First-principles data

Formula & Symmetry & Functional & Result \\
\hline
TiYF7 & P21/c & r2SCAN shifted to the HSE06 gap & long-wavelength index of refraction 1.55; ion-clamped dielectric constant 2.41; refractive index at a wavelength of 589 nm 1.57; zero-frequency electronic birefringence Δn(0) 0.015; birefringence at 589 nm 0.016; ν_d 53 \\
C12H8BrF3N2O3 & P-1 & r2SCAN+rVV10 shifted to the HSE06 gap & long-wavelength index of refraction 1.84; ion-clamped dielectric constant 3.40; refractive index at a wavelength of 589 nm 1.97; zero-frequency electronic birefringence Δn(0) 0.518; birefringence at 589 nm 0.738; threshold energy for direct absorption of 1 per micrometer 3.06 eV \\
InScBa2S5 & Cmc21 & r2SCAN+rVV10 shifted to the HSE06 gap & long-wavelength index of refraction 2.35; ion-clamped dielectric constant 5.54; refractive index at a wavelength of 589 nm 2.49; zero-frequency electronic birefringence Δn(0) 0.038; birefringence at 589 nm 0.053; ν_d 13 \\
Al2CaBa2Sb4 & C2/m & r2SCAN shifted to the HSE06 gap+SOC & long-wavelength index of refraction 3.50; ion-clamped dielectric constant 12.2; refractive index at a wavelength of 589 nm 3.79; zero-frequency electronic birefringence Δn(0) 0.245; birefringence at 589 nm 0.397; threshold energy for direct absorption of 1 per micrometer 0.51 eV \\
manganese silicon telluride & P-31c & r2SCAN+rVV10 shifted to the HSE06 gap & long-wavelength index of refraction 3.14; ion-clamped dielectric constant 9.84; refractive index at a wavelength of 589 nm 3.90; zero-frequency electronic birefringence Δn(0) 0.263; birefringence at 589 nm 0.429; threshold energy for direct absorption of 1 per micrometer 1.94 eV \\
KAlC2O6 & R-3 & r2SCAN shifted to the HSE06 gap & long-wavelength index of refraction 1.58; ion-clamped dielectric constant 2.51; refractive index at a wavelength of 589 nm 1.60; zero-frequency electronic birefringence Δn(0) 0.157; birefringence at 589 nm 0.165; ν_d 72 \\
lithium erbium tetraphosphate & C2/c & r2SCAN shifted to the HSE06 gap & long-wavelength index of refraction 1.61; ion-clamped dielectric constant 2.58; refractive index at a wavelength of 589 nm 1.62; zero-frequency electronic birefringence Δn(0) 0.027; birefringence at 589 nm 0.028; ν_d 82 \\
PdLiO2 & P-1 & r2SCAN shifted to the HSE06 gap & long-wavelength index of refraction 2.80; ion-clamped dielectric constant 7.83; refractive index at a wavelength of 589 nm 3.17; zero-frequency electronic birefringence Δn(0) 0.616; birefringence at 589 nm 1.274; threshold energy for direct absorption of 1 per micrometer 1.66 eV \\
RuK2O3 & P63/m & r2SCAN shifted to the HSE06 gap & long-wavelength index of refraction 1.75; ion-clamped dielectric constant 3.08; refractive index at a wavelength of 589 nm 1.80; zero-frequency electronic birefringence Δn(0) 0.191; birefringence at 589 nm 0.206; ν_d 25 \\
IrNa2TeO6 & R3 & r2SCAN shifted to the HSE06 gap & long-wavelength index of refraction 2.09; ion-clamped dielectric constant 4.37; refractive index at a wavelength of 589 nm 2.09; zero-frequency electronic birefringence Δn(0) 0.311; birefringence at 589 nm 0.474; threshold energy for direct absorption of 1 per micrometer 1.85 eV \\
C22H8F14N2O4 & P-1 & r2SCAN+rVV10 shifted to the HSE06 gap & long-wavelength index of refraction 1.76; ion-clamped dielectric constant 3.11; refractive index at a wavelength of 589 nm 1.87; zero-frequency electronic birefringence Δn(0) 0.428; birefringence at 589 nm 0.617; ν_d 5.8 \\
CsYSnCl6 & P312 & r2SCAN+rVV10 shifted to the HSE06 gap & long-wavelength index of refraction 1.75; ion-clamped dielectric constant 3.06; refractive index at a wavelength of 589 nm 1.80; zero-frequency electronic birefringence Δn(0) 0.044; birefringence at 589 nm 0.053; ν_d 23 \\
Ga4SrTe7 & Pmn21 & r2SCAN+rVV10 shifted to the HSE06 gap & long-wavelength index of refraction 2.87; ion-clamped dielectric constant 8.26; refractive index at a wavelength of 589 nm 3.39; zero-frequency electronic birefringence Δn(0) 0.138; birefringence at 589 nm 0.205; threshold energy for direct absorption of 1 per micrometer 2.00 eV \\
C11H7BF9N3 & P21 & r2SCAN+rVV10 shifted to the HSE06 gap & long-wavelength index of refraction 1.61; ion-clamped dielectric constant 2.58; refractive index at a wavelength of 589 nm 1.63; zero-frequency electronic birefringence Δn(0) 0.237; birefringence at 589 nm 0.265; ν_d 31 \\
CdLiCsP2O7 & Pmc21 & r2SCAN shifted to the HSE06 gap & long-wavelength index of refraction 1.60; ion-clamped dielectric constant 2.57; refractive index at a wavelength of 589 nm 1.62; zero-frequency electronic birefringence Δn(0) 0.008; birefringence at 589 nm 0.008; ν_d 69 \\
SrCaCuO2Cl2 & I4mm & r2SCAN shifted to the HSE06 gap & long-wavelength index of refraction 1.96; ion-clamped dielectric constant 3.83; refractive index at a wavelength of 589 nm 2.04; zero-frequency electronic birefringence Δn(0) 0.241; birefringence at 589 nm 0.326; ν_d 14 \\
GaCa6N5 & P63/mcm & r2SCAN shifted to the HSE06 gap & long-wavelength index of refraction 2.23; ion-clamped dielectric constant 4.99; refractive index at a wavelength of 589 nm 2.51; zero-frequency electronic birefringence Δn(0) 0.105; birefringence at 589 nm 0.281; threshold energy for direct absorption of 1 per micrometer 2.13 eV \\
Cr2Ba2RbF11 & I4/mmm & r2SCAN+U shifted to the HSE06 gap & long-wavelength index of refraction 1.49; ion-clamped dielectric constant 2.22; refractive index at a wavelength of 589 nm 1.50; zero-frequency electronic birefringence Δn(0) 0.006; birefringence at 589 nm 0.006; ν_d 79 \\
Fr2SiS3 & C2/m & r2SCAN+rVV10 shifted to the HSE06 gap & long-wavelength index of refraction 1.94; ion-clamped dielectric constant 3.75; refractive index at a wavelength of 589 nm 1.99; zero-frequency electronic birefringence Δn(0) 0.087; birefringence at 589 nm 0.102; ν_d 25 \\
Mn3O2F4 & C2 & r2SCAN+U shifted to the HSE06 gap & long-wavelength index of refraction 2.69; ion-clamped dielectric constant 7.24; refractive index at a wavelength of 589 nm 2.02; zero-frequency electronic birefringence Δn(0) 0.848; birefringence at 589 nm 1.430; threshold energy for direct absorption of 1 per micrometer 1.05 eV \\
Hf2ON2 & P1 & r2SCAN shifted to the HSE06 gap & long-wavelength index of refraction 2.49; ion-clamped dielectric constant 6.19; refractive index at a wavelength of 589 nm 2.59; zero-frequency electronic birefringence Δn(0) 0.028; birefringence at 589 nm 0.034; ν_d 20 \\
ZrHfCaBaO6 & F-43m & r2SCAN shifted to the HSE06 gap & long-wavelength index of refraction 2.00; ion-clamped dielectric constant 3.99; refractive index at a wavelength of 589 nm 2.04; ν_d 37; threshold energy for direct absorption of 1 per micrometer 5.26 eV; calculated onset–gap separation (E_onset − E_gap) 0.27 eV \\
C3HI2NS & P21/c & r2SCAN+rVV10 shifted to the HSE06 gap & long-wavelength index of refraction 1.99; ion-clamped dielectric constant 3.97; refractive index at a wavelength of 589 nm 2.07; zero-frequency electronic birefringence Δn(0) 0.470; birefringence at 589 nm 0.539; ν_d 18 \\
YOS & Cmce & r2SCAN shifted to the HSE06 gap & long-wavelength index of refraction 2.31; ion-clamped dielectric constant 5.34; refractive index at a wavelength of 589 nm 2.40; zero-frequency electronic birefringence Δn(0) 0.309; birefringence at 589 nm 0.365; threshold energy for direct absorption of 1 per micrometer 3.15 eV \\
Sr2CaRhO6 & P21/c & r2SCAN shifted to the HSE06 gap & long-wavelength index of refraction 2.67; ion-clamped dielectric constant 7.14; refractive index at a wavelength of 589 nm 2.95; zero-frequency electronic birefringence Δn(0) 0.054; birefringence at 589 nm 0.277; threshold energy for direct absorption of 1 per micrometer 1.55 eV \\
SrLaTi2O6 & Pc & r2SCAN+U shifted to the HSE06 gap & long-wavelength index of refraction 2.72; ion-clamped dielectric constant 7.41; refractive index at a wavelength of 589 nm 1.17; zero-frequency electronic birefringence Δn(0) 0.291; birefringence at 589 nm 0.922; threshold energy for direct absorption of 1 per micrometer 1.25 eV \\
VMgSrF6 & P-31c & r2SCAN+U shifted to the HSE06 gap & long-wavelength index of refraction 1.44; ion-clamped dielectric constant 2.07; refractive index at a wavelength of 589 nm 1.45; zero-frequency electronic birefringence Δn(0) 0.001; birefringence at 589 nm 0.001; ν_d 87 \\
YBi2NiO6 & R3 & r2SCAN+U shifted to the HSE06 gap & long-wavelength index of refraction 2.54; ion-clamped dielectric constant 6.44; refractive index at a wavelength of 589 nm 2.63; zero-frequency electronic birefringence Δn(0) 0.055; birefringence at 589 nm 0.008; threshold energy for direct absorption of 1 per micrometer 1.24 eV \\
C12H9Cl4NO & P-1 & r2SCAN+rVV10 shifted to the HSE06 gap & long-wavelength index of refraction 1.81; ion-clamped dielectric constant 3.28; refractive index at a wavelength of 589 nm 1.86; zero-frequency electronic birefringence Δn(0) 0.180; birefringence at 589 nm 0.202; ν_d 22 \\
Pb2Bi2O7 & Cm & r2SCAN shifted to the HSE06 gap & long-wavelength index of refraction 2.47; ion-clamped dielectric constant 6.09; refractive index at a wavelength of 589 nm 2.71; zero-frequency electronic birefringence Δn(0) 0.074; birefringence at 589 nm 0.069; threshold energy for direct absorption of 1 per micrometer 2.03 eV \\
Y2(CN2)3 & C2/m & r2SCAN shifted to the HSE06 gap & long-wavelength index of refraction 2.07; ion-clamped dielectric constant 4.28; refractive index at a wavelength of 589 nm 2.13; zero-frequency electronic birefringence Δn(0) 0.757; birefringence at 589 nm 0.842; ν_d 23 \\
In4Cu3AgTe8 & P1 & r2SCAN+rVV10 shifted to the HSE06 gap & long-wavelength index of refraction 3.17; ion-clamped dielectric constant 10.1; refractive index at a wavelength of 589 nm 3.96; zero-frequency electronic birefringence Δn(0) 0.058; birefringence at 589 nm 0.056; threshold energy for direct absorption of 1 per micrometer 1.03 eV \\